A Ge atom (in GeH3; bonded to 3 H, and to Si and Ti of the surface) of reacted GeH4 (split into GeH3 (on Si and Ti) and H (on Si and Ti)) on clean (001)-oriented C54 TiSi2 surface (adsorption density 0.64 nm⁻²) was studied in r2SCAN+rVV10 (remark: the thin slab distorts; the surface is metastable, as it has a lower form; other products may be lower), where its minimum bond distance r_min(Ge–H) equals 1.54 Å, its longest Ge–H bond length equals 1.65 Å, its adsorbate–substrate bond distance d(Ge–Si) equals 2.44 Å, its adsorbate–substrate bond distance d(Ge–Ti) equals 2.78 Å and its vertical position with respect to the top non-H surface atom prior to adsorption equals 2.2 Å. Within r2SCAN+rVV10, a Ge atom (in GeH3; bonded to 3 H, and to 3 Ru of the surface) of reacted GeH4 (split into GeH3 (on Ru) and H (on Ru)) on Ru(0001), with a quarter layer of O in hcp hollows (2×2) (coverage 0.99 per nm²) (remark: other products may be lower) is found to have a minimum bond distance r_min(Ge–H) of 1.53 Å, a longest Ge–H bond length of 1.80 Å, a shortest Ge–Ru_surf bond distance of 2.50 Å, a d_max(Ge–Ru_surf) of 2.89 Å and a vertical position with respect to the top non-H surface atom prior to adsorption of 1.0 Å.